Calculations on an In atom (bonded to 5 O; 2.83 Å from the defect) at interstitial H (charge +1; as a hydroxyl; nearest metals Ga at 2.5 Å, In at 2.6 Å, In at 2.8 Å, In at 3.1 Å and In at 3.3 Å) in non-crystalline In–Ga–Zn oxide with [In]:[Ga]:[Zn] = 3:2:1 with r2SCAN meta-GGA (remark: such values missed their lab check, which had only other elements; a learned potential made the glass) yield an indium-115 quadrupolar coupling C_Q of 112 MHz and an EFG tensor asymmetry of 0.79.